Compound	Symmetry	System	Functional	Remark	Result
AlBa2O3Cl	P4/nmm, no. 129	-	r2SCAN	-	effective mass of electrons 0.59 mₑ
CdMg3O4	Pmmm, no. 47	under uniaxial strain of +1.5% in the [100] direction	PBEsol	-	frequency of the lowest Γ-point optical mode (negative values denote imaginary frequencies) 109.7 cm^-1; relative permittivity εr (electronic contribution, averaged over directions) 3.991; orientationally averaged refractive index in the long-wavelength limit 1.998
Pb4S6SeTe	R3m	-	r2SCAN	-	average volume per atom 30.2 Å³ per atom
In2Te5	C2/m	+2.25% uniaxial strain along [010]	r2SCAN+D3(BJ)	-	distance from Te to its farthest first-shell neighbor 3.056 angstrom; strain averaged over the two transverse directions -0.784 %
CaTa2O6	P4/mmm	-	PBEsol	doubtful: two programs disagree under PBEsol	frequency of the lowest Γ-point optical mode (negative values denote imaginary frequencies) -55.40 cm^-1
LiCsGeF6	P312, no. 149	(0001) in-plane biaxial strain of -3%	HSE06	-	average volume per atom 16.4 Å³ per atom
RuNiSrGe2	I-4m2, no. 119	-	HSE06	-	frequency of the lowest Γ-point optical mode (negative values denote imaginary frequencies) 131.1 cm^-1
ScNi5	F-43m	+1.6% biaxial strain in the (111) plane, other dimensions held	MVS	-	density of states N(E) averaged over approximately EF ± 0.2 eV 1.411 states/eV per atom
Al3SbS4Se2	Cm, no. 8	-	PBEsol	-	ΔHf -0.75 eV/atom
TiHfGe	Ima2, no. 46	-	PBEsol	-	density of states N(E) averaged over approximately EF ± 0.4 eV 0.575 states/eV per atom; Voigt–Reuss–Hill shear modulus 97.27 GPa; E_Hill 236.9 GPa; highest zone-center phonon frequency of the computed cell 300.6 cm^-1; formation energy referenced to the I4/mcm phases of Hf2Ge and Ti2Ge 25.92 meV atom⁻¹; Voigt-Reuss-Hill Poisson ratio ν_VRH 0.218
Hg2Mg2SSeTe2	Cmm2, no. 35	-	r2SCAN	-	ρ 5.633 g/cm³; average nearest-neighbor distance 2.611 angstrom; unit-cell parameter a 8.870 angstrom; b-axis length 8.878 angstrom; c lattice constant 6.109 angstrom; mean bond length between the Mg site and its 4 nearest neighbours 2.659 angstrom
ThCdF6	Fm-3m, no. 225	in the CaThF6 lattice	PBEsol	-	frequency of the lowest Γ-point optical mode (negative values denote imaginary frequencies) 48.60 cm^-1; relative permittivity εr (electronic contribution, averaged over directions) 2.075; orientationally averaged refractive index in the long-wavelength limit 1.440; birefringence (ne − no) 0.000